{"compound": "one Cl₂ molecule on free-standing nanoporous graphene (one C6 ring removed, 6 pore-edge C atoms replaced by O)", "method": "r2SCAN+rVV10", "remark": "r2SCAN+rVV10 missed its lab check on the few such cases measured; some fragments have no bond to the sheet; one such state, which may not be the lowest", "energy relative to the free gas (dissociated) [eV]": 0.293}